the gas-phase dissociative electron attachment e⁻ + VOF3 → VF3⁻ + O
functional: r2SCAN-D4//ωB97X-D3(BJ)
remark: not checked against measurements
thermochemical threshold energy at 0 K: 4.76 eV

the gas-phase dissociative ionization e⁻ + CF3SH → CF3S + H⁺ + 2 e⁻, parent molecule: trifluoromethanethiol
functional: PBE0-D3(BJ)//ωB97X-D3(BJ)
remark: not checked against measurements
thermochemical threshold energy at 0 K: 17.38 eV

gas-phase dissociative ionization e⁻ + FeCp(SiH3)(CO)2 → FeCp(CO)2⁺ + SiH3 + 2 e⁻
functional: r2SCAN-D4//ωB97X-D3(BJ)
remark: not checked against measurements; the double hybrid and the other functionals disagree
thermochemical threshold energy at 0 K: 9.92 eV

gas-phase dissociative electron attachment e⁻ + In(OiPr)2 → In(OiPr) + OiPr⁻
functional: PBE0-D3(BJ)//ωB97X-D3(BJ)
remark: not checked against measurements
thermochemical threshold energy at 0 K: -0.42 eV

gas-phase dissociative ionization e⁻ + ZrCl(OMe) → ZrCl⁺ + OCH3 + 2 e⁻
functional: B2GP-PLYP-D3(BJ)//ωB97X-D3(BJ)
remark: not checked against measurements; a ground state's spin is unsure
thermochemical threshold energy at 0 K: 11.85 eV

SiClI2⁺ + I + 2e⁻ channel in electron ionization of gaseous SiClI3
functional: CCSD(T)//ωB97X-D3(BJ)
remark: not checked against measurements
thermochemical threshold energy at 0 K: 10.20 eV

the gas-phase dissociative ionization e⁻ + MoOF2 → MoOF⁺ + F + 2 e⁻
functional: PBE0-D3(BJ)//ωB97X-D3(BJ)
remark: not checked against measurements
thermochemical threshold energy at 0 K: 13.97 eV

O⁻ production by DEA to gas-phase IrOF3 with IrF3 as the neutral fragment
functional: B2GP-PLYP-D3(BJ)//ωB97X-D3(BJ)
remark: not checked against measurements
thermochemical threshold energy at 0 K: 2.99 eV

the gas-phase dissociative electron attachment e⁻ + Ga(NEt2) → Ga⁻ + NEt2
functional: B2GP-PLYP-D3(BJ)//ωB97X-D3(BJ)
remark: not checked against measurements; an atom's spin-orbit lowering may be too small
thermochemical threshold energy at 0 K: 3.02 eV

gas-phase ion-pair formation e⁻ + PbMe2 → PbMe⁺ + CH3⁻ + e⁻
functional: PBE0-D3(BJ)//ωB97X-D3(BJ)
remark: not checked against measurements
thermochemical threshold energy at 0 K: 8.68 eV

gas-phase dissociative electron attachment e⁻ + ZrCp(NMe2) → Zr(NMe2) + Cp⁻
functional: ωB97M-V//ωB97X-D3(BJ)
remark: not checked against measurements; a ground state's spin is unsure
thermochemical threshold energy at 0 K: 2.59 eV

gas-phase ion-pair formation e⁻ + Ru(PhEt)(chd) → Ru(chd)⁻ + PhEt⁺ + e⁻, PhEt: ethylbenzene, chd: 1,3-cyclohexadiene
functional: r2SCAN-D4//ωB97X-D3(BJ)
remark: not checked against measurements
thermochemical threshold energy at 0 K: 11.16 eV